1. rhombohedral MgCd3Zn2O6 (R3, rhombohedral), neutral cadmium monovacancy, supercell size: 24 atoms, reference: pure elements: PBEsol+D3(BJ) (remark: doubtful: it includes the strain energy of another functional's geometry) defect formation energy 5.43 eV
2. (111)-oriented cubic Rh3Ga surface (Pm-3m, cubic), 13.1 Å thin film: r2SCAN surface energy 1.64 J/m²
3. hexagonal ZrTiCSe (P6_3mc, hexagonal), silicon-on-carbon substitution, substitution level 1/8: r2SCAN+SOC density of states within about 0.4 eV of the Fermi level 0.315 states/eV per atom
4. (0001)-oriented hexagonal AcAt3 surface (P6_3/m, hexagonal), 7.4 Å thin film: sX-LDA calculated smallest direct gap 2.765 eV
5. Pd2CuSn (P4/mmm), Bi substituting for Sn, 1 in 8: r2SCAN lattice constant a 4.035 Å, lattice constant c 3.819 Å, mean distance from the doped site to its 12 nearest neighbours 2.856 Å, change in volume per atom 1.186 %
6. RuBiAs (P21/c), (010) surface, 12.9 Å film: SG4 density of states within about 0.2 eV of the Fermi level 0.537 states/eV per atom
7. Nb4VRu (P4/mmm), Pd substituting for Ru, 1 in 4: PET-MAD-S 1.6 (machine-learned potential) substitution energy 0.46 eV
8. LaCuIn2, (001) film, about 11 Å thick (on the ordered crystal's own axes), with Al for the outermost In: PBEsol calculated band gap 0.00 eV